A neutral Nb-on-Hf antisite (site 1 of 3) in Hf3NbC2Si2 (space group P3m1) (32-atom cell, from the pure elements) was studied in OFR2, where its energy of formation equals 0.42 eV. Within HSE12s, F2NpO2 (space group R-3m) is found to have a magnetic moment per atom of 0.20 μ_B/atom. Within GGA-PBEsol, the As2BaFeMn(100) surface (space group I-4m2) (7.9 Å film) (remark: doubtful) is found to have a density of states N(E) averaged over approximately EF ± 0.2 eV of 0.687 states/eV per atom, a spin polarization around the Fermi energy of -5.57 % and a maximum site-projected spin moment of 3.280 μ_B. Within rigid-ion Morse (force field), Ge2O5Sr (space group P-1) (remark: doubtful) is found to have a bulk modulus B of 137 GPa. W-site Nb in h-N3W2 (1 in 16) was studied in PBEsol+DMFT, where its largest local d moment surviving at long times in the paramagnet equals 0.000 μ_B and its largest equal-time local magnetic moment of any d shell equals 1.553 μ_B. A neutral Sn-site vacancy (12-fold site) in LaRhSn5 (space group P4/mmm) (28-atom cell) was studied in r2SCAN+SOC, where its density of states N(E) averaged over approximately EF ± 0.4 eV equals 0.450 states/eV per atom. Within r²SCAN, AgNiZn4 (space group C2/m) is found to have a mean atomic volume of 13.7 Å³/atom. Within r²SCAN, the (11-20) surface of Hf2S (space group P-3m1) (5.1 Å film) is found to have a density of states N(E) averaged over approximately EF ± 0.2 eV of 0.937 states/eV per atom. Within HSE, Ag5Cu4 (space group P-3m1) is found to have a theoretical Eg of 0.00 eV. A sheet of In6Ga2TeSe7 (space group Cm) (1 layer) was studied in HSE12 (remark: doubtful), where its VBM depth below vacuum equals 6.42 eV. Within PBEsol+DMFT, Mg substituting for Mn in TiTaMn4 (space group F-43m) (1 in 16) (remark: doubtful: the result may owe much to the strain of another method's geometry) is found to have a largest local d moment surviving at long times in the paramagnet of 1.060 μ_B and a largest equal-time local magnetic moment of any d shell of 2.321 μ_B. A film with its surfaces parallel to the (001) planes of AlLa3Mg (about 11 Å thick ({110} on the underlying tetragonal axes), with Sm for the outermost La) was studied in GGA-PBEsol, where its average distance from each atom to its closest neighbor equals 3.201 Å, its distance between the outermost atomic planes equals 8.647 Å and its substituent–host nearest-neighbor distance in the film equals 3.192 Å.